Simulation summary

According to r2SCAN, an In atom (bonded to 5 O; to 6 O without the defect; 3.66 Å from the defect) at an O vacancy holding two H (charge 0; as two H on metals; the missing O was bonded to 2 In and 2 Zn; nearest metals In at 2.0 Å, Zn at 2.2 Å, In at 2.3 Å, Zn at 2.5 Å and Zn at 3.5 Å) in low-density amorphous InGaZnO4 (5.53 g/cm³) (remark: not checked against measurements; a learned potential made the glass; with the core hole its sign may differ) has an initial-state In 1s core-level shift (CLS) from the mean In binding energy in the defect-free film of -0.30 eV and an In 1s BE shift (initial state only, same atom, defective minus pristine) of 0.09 eV. At the r2SCAN+rVV10 level, the band of the O-H stretch of weakly hydrogen-bonded OH bonded to Si (one mode per cell) on amorphous SiO2 surface with 4.1 OH groups per nm² (1.5 nm² cell) (remark: not checked against measurements; one small patch, and a learned potential made the glass) shows an IR intensity per cell with the field normal to the surface of 6.9 km/mol. According to HSE06, In on Hf's site in monoclinic HfO2 (P21/c) (charge +1, spin 1, about C1 symmetry, nucleus: O with 3 Hf at 2.04 to 2.16 Å, 2.65 Å from the atom with the most spin) (remark: a lower, rearranged state exists) has a PAW-sphere p spin population of the atom of 0.076 electrons. At the rev-vdW-DF2 level, an ordered monolayer of the thiol C11H25NS (R-SH → RS* + ½ H2, R = 11-aminoundecyl) on clean Ru(0001) (5.29 molecules per nm², 1 per cell) (remark: this kind of calculation missed its lab check; such changes were mostly too negative) shows a WF shift vs. uncoated substrate of -2.69 eV.